Computed values

When gaseous SnI2 (name: tin diiodide) is calculated with ωB97M-V//ωB97X-D3(BJ) (remark: not checked against measurements; probably a little low, as the bonds to iodine come out too short), the vertical electron affinity (VEA) is 1.67 eV and the first VDE of the corresponding monoanion is 1.96 eV. When wurtzite Al0.75Sc0.25N with Ga on 50% of the cation sites (stress-free, one quasi-random Ga24Sc12Al12N48 cell) is calculated with r2SCAN (remark: the same calculation in r2SCAN+rVV10 missed its lab check), the k_t² is 8.1 %.